Calculated properties

Formula & Symmetry & Case & Theory & Remark & Result \\
\hline
free-standing (110) slab of monoclinic (P21/c) HfO$_2$ with 8 cation layers & - & with 1 × (O replaced by NH) on each face per 38 Å² cell & HSE06 on r2SCAN+rVV10 geometries & not checked against measurements; sensitive to the arrangement of H & magnitude of the difference between its faces' vacuum levels 0.00 eV; change in ionisation energy from the bare film (from the bulk band edge, mean of both faces) -0.29 eV \\
amorphous Ga-Zn oxide (Ga:Zn = 1:2) & - & Ga atom (neighbours O at 1.79, 1.81 and 1.83 Å; nearest metal Zn at 3.04 Å; 1.88 Å from the defect) at an O vacancy (charge +1; the missing O was bonded to 1 Ga and 2 Zn; nearest metals Zn at 1.7 Å, Ga at 1.9 Å, Zn at 2.5 Å, Zn at 3.4 Å and Zn at 3.4 Å) & HSE06 on r2SCAN geometries & a learned potential made the glass; this form is never the stable one in HSE06 & net s spin on the atom (in its PAW sphere) 0.031 electrons; net p spin on the atom (in its PAW sphere) 0.072 electrons; net d spin on the atom (in its PAW sphere) 0.014 electrons \\
amorphous-SiO$_2$/β-Ga$_2$O$_3$($\bar{2}$01) stack & - & Ga atom (bonded to 6 O at 1.94 to 2.06 Å; 7.0 Å into the β-Ga2O3 from the interface) in a stack & HSE06 ΔSCF & atoms' shifts narrowly missed their lab check; one small model of the interface & core-level Ga 2p binding-energy shift (relative to the mean line inside the β-Ga2O3) 0.01 eV \\
Hacac(enol)/clean GaAs(110) adsorption system & - & coverage 0.74 per nm², intact & r2SCAN+rVV10 & - & net Bader charge on the adsorbate 0.01 e; vacuum level shift on adsorption -1.16 eV \\
amorphous Si$_{40}$O$_{70}$ cell representing SiOₓ at x = 1.75 & - & reaction Si-O + HF → Si-F + H-O of one molecule with one Si-O bond, at one 1.62 Å bond picked as typical, with the attacked Si bonded to 4 O, and the leaving O to 2 Si at an angle of 135° to the bond & PBE0-D3(BJ) on r2SCAN+rVV10 geometries & not checked against measurements; the glass is a bond-switching model & energy of the molecule beside the bond before it reacts (relative to the free gas and the empty glass) -0.39 eV \\
D022 NbAl$_3$ & No. 139 & - & r2SCAN+rVV10//rev-vdW-DF2 & - & harmonic enthalpy of formation at 298 K -0.477 eV/atom \\
NbBr$_5$ on the Si-terminated (10$\bar{1}$2) surface of NbSi$_2$ & - & - & optB88-vdW//rev-vdW-DF2 & the same calculation in rev-vdW-DF2 missed its lab check on binding energies; some starts fell apart, so it may be short-lived & harmonic free energy of adsorption at 10 Pa (200 °C) -1.29 eV; harmonic free energy of adsorption at 10 Pa (300 °C) -1.01 eV; harmonic free energy of adsorption at 10 Pa (400 °C) -0.72 eV \\
clean Ru(0001) & - & reaction CoCp(CO)2 → CoCp(CO)2* (between the inhibitors; CoCp(CO)2 = dicarbonyl(cyclopentadienyl)cobalt) at a full inhibitor layer of bis(dimethylamino)dimethylsilane (bound by SiMe2(NMe2)2 → SiC6H17N2* + ½ H2; 1.9 per nm²), 1.57 nm² cell, gas at 10 Pa & transition-state theory on optB88-vdW//r2SCAN+rVV10 & not checked against measurements; from a constrained structure, not a true saddle; the inhibitors move aside, over an unknown barrier; the top may be a constrained point on the way into the layer; with estimated vibrations & log10 of the rate constant of the reaction from the adsorbed state in s⁻¹ (250 °C) 8.6 \\
diamond cubic Si & Fd-3m & Ti on Si's site, charge -1, spin 1/2, about D2d symmetry, nucleus: Si with 4 Si at 2.35 to 2.36 Å, 7.71 Å from the atom with the most spin, mean of 4 alike & HSE06 & sensitive to the k-mesh; the isotropic part lacks core polarization & isotropic ²⁹Si hyperfine coupling a 0.97 MHz; axial ²⁹Si hyperfine coupling b (A∥ = a + 2b) 0.11 MHz \\
bare NiSi (010) substrate (Pnma axes, b < a, c) & - & C atom (in C3H9Si; bonded to 3 H and Si; one of 3 alike) of reacted SiMe3Cl (split into C3H9Si (on Si) and Cl (on Si)), coverage 0.89 per nm² & r2SCAN on r2SCAN+rVV10 geometries & the thin slab distorts; the surface is metastable, as it has a lower form; other products may be lower & Bader charge of C (ground state) -0.77 e; Bader charge of C (with the core hole, counting its charge) -1.41 e; adsorbate's gain of Bader electrons with the core hole (which overstates the charge transfer) 0.75; range of the initial-state C 1s shifts over the like atoms (highest less lowest) 0.10 eV \\
reaction Ti(N(CH3)2)2Cl* → Ti(N(CH3)2)2* + Cl* on Al-terminated γ-TiAl(110) & - & - & harmonic transition-state theory on r2SCAN+rVV10//rev-vdW-DF2 & the same calculation in rev-vdW-DF2 missed its lab check on barriers; the energy of spin polarization is rev-vdW-DF2's; the slab's lower magnetic state isn't used & log10 of the forward rate constant in s⁻¹ (200 °C) 6.5; log10 of the forward rate constant in s⁻¹ (300 °C) 7.7; log10 of the forward rate constant in s⁻¹ (400 °C) 8.5; log10 of the backward rate constant in s⁻¹ (300 °C, per site at unit coverages) 11.6 \\
gas-phase HI activation by PtCl₂(CO)₂ through oxidative addition to yield PtHCl₂I(CO)₂ & - & - & ωB97X-D3(BJ) & - & I-H distance (broken bond, in the product) 2.83 Å; I-H Mayer bond order (broken bond, in the product) 0.07; Pt-I distance (new bond in the product) 2.58 Å; Pt-I Mayer bond order (new bond in the product) 0.83; Pt-H distance (new bond in the product) 1.54 Å; Pt-H Mayer bond order (new bond in the product) 0.81 \\
Ta(NH$_3$)F$_3$(ads) → Ta(NH$_2$)F$_3$(ads) + H(ads) on ε-TaN(10$\bar{1}$1) (N termination) & - & - & harmonic transition-state theory on r2SCAN+rVV10//rev-vdW-DF2 & the same calculation in rev-vdW-DF2 missed its lab check on barriers & log10 of the forward rate constant in s⁻¹ (200 °C) 5.9; log10 of the forward rate constant in s⁻¹ (300 °C) 7.1; log10 of the forward rate constant in s⁻¹ (400 °C) 8.0; log10 of the backward rate constant in s⁻¹ (300 °C, per site at unit coverages) -7.8 \\
single Li atom on suspended single-layer GaSe with one V_Se in the top face & - & - & RPBE on r2SCAN+rVV10 geometries & the same calculation in r2SCAN+rVV10 missed its lab check; a site away from the opening is lower & binding energy (at its deepest site, against the free atom, positive if bound) 1.82 eV; energy relative to an adatom on the pristine sheet (at its deepest site) -0.94 eV \\
interstitial hydrogen close to the interface between Al$_2$O$_3$ and GaN(0001) & - & 3.5 Å into the GaN from interface 2, the N face, (000-1), of GaN against Al2O3, bonded to 1 N at charge +1, bonded to 3 Ga at charge -1 & HSE06 & one site in one model; a metastable level; the H stays a proton, with its electrons on the stack's own atoms; its depth differs with its charge; this method missed its lab check & transition level above valence band of GaN (0/-1) 1.84 eV; transition level below conduction band of GaN (0/-1) 1.37 eV; transition level above valence band of amorphous Al2O3 (0/-1) 3.32 eV; transition level below conduction band of amorphous Al2O3 (0/-1) 2.12 eV \\
amorphous In-Ga-Zn-O (In:Ga:Zn = 1:3:2) & - & metal with a share of the trapped electrons at an O vacancy (charge 0) & HSE06 on r2SCAN geometries & such values missed their lab check, which had only other elements; a learned potential made the glass & size of the quadrupole coupling C_Q of ¹¹⁵In (mean over 7 sites where that is In) 299 MHz; size of the quadrupole coupling C_Q of ¹¹⁵In (lowest of 7 sites where that is In) 182 MHz; size of the quadrupole coupling C_Q of ¹¹⁵In (highest of 7 sites where that is In) 408 MHz; scatter (1σ) of the size of the quadrupole coupling C_Q of ¹¹⁵In (over 7 sites where that is In) 80 MHz \\